Calculations on the (10-1) face of monoclinic uranyl selenite (UO2(SeO3)) (P21/m) (outermost layer 2 O, subsurface O2Se) with r2SCAN+rVV10 yield a shift of the outer O atoms toward the vacuum, relative to the slab midplane of -0.01 angstrom.

Calculations on the monoclinic Ba3SnP3(010) surface (P21/c) (outermost layer Sn, subsurface P) with r2SCAN+rVV10 yield a shift of the outer Sn atoms toward the vacuum, relative to the slab midplane of -0.54 angstrom.

Calculations on the α-praseodymium metaborate(110) surface (outermost layer O, subsurface O and B) with r²SCAN yield a shift of the outer O atoms toward the vacuum, relative to the slab midplane of -0.02 angstrom.

Calculations on the (10-10) surface of ZnS (P63mc) (ending in Zn7S7 over Zn6S6) with r²SCAN yield a shift of the outer S atoms toward the vacuum, relative to the slab midplane of 0.23 angstrom.

With r²SCAN, we obtain for the (111) surface of MgNi3C (Pm-3m) (ending in half a plane of C over MgNi3) a shift of the outer C atoms toward the vacuum, relative to the slab midplane of -0.31 angstrom.

With r²SCAN, we obtain for the NASICON-type BaTi4(PO4)6(10-14) surface (outermost layer Ti2O4, subsurface O) a shift of the outer O atoms toward the vacuum, relative to the slab midplane of 0.15 angstrom.

With r²SCAN, we obtain for the orthorhombic CaAg(001) surface (Cmcm) (outermost layer CaAg, subsurface CaAg) a shift of the outer Ca atoms toward the vacuum, relative to the slab midplane of -0.08 angstrom and a shift of the outer Ag atoms toward the vacuum, relative to the slab midplane of -0.10 angstrom.

Calculations on the orthorhombic ZrCuGe(100) surface (Pnma) (outermost layer Zr, subsurface Cu) with r²SCAN yield a shift of the outer Zr atoms toward the vacuum, relative to the slab midplane of -0.29 angstrom.

With r2SCAN+rVV10, we obtain for the stannite Ag2CdGeSe4(001) surface (outermost layer a half layer of Ag, subsurface 2 Se) a shift of the outer Ag atoms toward the vacuum, relative to the slab midplane of -1.29 angstrom.

With r²SCAN, we obtain for the (010) surface of Cu2MnSiSe4 (Pmn21) (ending in 2 Se over 2 Cu) a shift of the outer Se atoms toward the vacuum, relative to the slab midplane of 0.08 angstrom.

With r2SCAN+U, we obtain for the (12-1) surface of Ca2MnTaO6 (P21/m) (ending in half a plane of O over half a plane of O and 2 O) a shift of the outer O atoms toward the vacuum, relative to the slab midplane of -0.18 angstrom.

With r²SCAN, we obtain for the cubic FeBe5(110) surface (F-43m) (outermost layer a half layer of Be, subsurface FeBe3) a shift of the outer Be atoms toward the vacuum, relative to the slab midplane of -0.14 angstrom.